Calculated properties

With PBE+D3(BJ), we obtain for SnPtS2Se2 (C2/m) a Hill-averaged shear modulus GH of 23.84 GPa, an E_Hill of 59.28 GPa and a Hill-averaged Poisson ratio of 0.243. With PBEsol+D3(BJ)-ATM, we obtain for 1T-TiTe2 a formation enthalpy of -0.73 eV atom⁻¹. Measurements on TiTe2 (P-3m1) find a formation enthalpy of -50.9 kcal/mol. With MACE-MPA-0 (machine-learned potential), we obtain for SrLaSn8 (Amm2) a K0 of 43 GPa. Calculations on Ca3Ag3SbPAs (P-6) with GGA-PBE (remark: doubtful: it includes the strain energy of another functional's geometry) yield a formation enthalpy of -0.73 eV atom⁻¹. With GGA-PBE, we obtain for PtRhNiAl3 (P4mm) (remark: doubtful: the average over energy may be far from the value at the Fermi level itself, and can even change the other way) a density of states N(E) averaged over approximately EF ± 0.4 eV of 0.412 states/eV per atom. Calculations on a (010) slab of HfSiO4 (Cmmm) (thickness t = 13.0 Å) with HSE06@PBE yield a computed lowest direct band-gap energy E_dir of 3.418 eV. Calculations on Fe2Co (Fmmm) with PW91 yield a density of states N(E) averaged over approximately EF ± 0.2 eV of 0.678 states/eV per atom, a Fermi velocity averaged over the Fermi surface of 3.854 10⁵ m/s, a spin polarization ratio near the Fermi energy of -35.07 % and a highest spin moment of any atom of 2.558 μB. With GGA-PBEsol, we obtain for a (100) slab of BaSrBi (Imm2) (thickness t = 7.7 Å) a work function of 2.53 eV. Calculations on SnSSe (P2/m) with PBE+D3(BJ) yield a me* of 0.41 m_0. Calculations on LuAlO3 (R32) with LDA yield a formation enthalpy of -3.55 eV atom⁻¹. With GGA-PBEsol, we obtain for rhombohedral GeTe a computed maximum gap around the Fermi energy of 0.400 eV and a computed occupied-unoccupied gap of 0.400 eV. Experimentally, it has an optical gap of 0.5 eV. With PW91, we obtain for Rb2KCrF6 (Fm-3m) a highest spin moment of any atom of 2.771 μB. With GGA-PBE, we obtain for Ta2Nb4N3 (C2/m) a formation enthalpy of -0.95 eV atom⁻¹. With LDA, we obtain for akimotoite (MgSiO3) (R-3) a formation enthalpy of -3.13 eV atom⁻¹. Experiment gives it a formation enthalpy of -1490 kJ/mol (ilmenite, 298 K). With optB88-vdW, we obtain for a nanosheet of MoSeTe (R3m) (thickness 1 layer) (remark: doubtful: it includes the strain energy of another functional's geometry) a formation enthalpy of -0.34 eV atom⁻¹. With PBE+D3, we obtain for a (11-20) slab of BeSiP2 (R3m) (thickness t = 9.0 Å) an ionization potential of 5.17 eV.